Simulation summary

With r2SCAN, we obtain for LiCa7Sn4Se16 (C2/m) a calculated density of 4.25 g/cm³, a formation energy with respect to competing phases of 77 meV atom⁻¹, an energy of cohesion of 3.84 eV/atom and a DOS(EF) of 0.41 per eV per atom.
Calculations on rhombohedral SmNa3Cl6 (R3, no. 146) with r2SCAN+rVV10 yield a calculated density of 2.77 g/cm³ and a formation energy with respect to competing phases of 31 meV atom⁻¹.
Calculations on monoclinic ordered Zr0.5Ti0.5S3 (Pm, no. 6) with HSE06+D3 yield a heat of formation of -1.28 eV/atom.
With r2SCAN, we obtain for tetragonal RuLa5Te4 (I4/m, no. 87) a heat of formation of -1.53 eV/atom.
With HSE06, we obtain for rhombohedral Ra3Sb2O8 (R-3m, no. 166) a computed band-gap energy of 4.34 eV.
With r2SCAN, we obtain for orthorhombic Sc6BiS4(130) surface (Cmcm, no. 63) an adsorption energy of the undissociated H2 molecule with the r²SCAN meta-GGA of -0.20 eV.
With r2SCAN, we obtain for hexagonal Ti3GeN2 (P63/mmc, no. 194) a surface energy of the most stable facet and termination in the N-rich limit of 1.60 J/m² and a WF of the most easily formed facet in its most stable termination at the nitrogen-rich chemical potential limit of 3.30 eV.
Calculations on cubic TcReTa2(111) surface (Fm-3m, no. 225) with r2SCAN yield an E_surf of 3.61 J/m².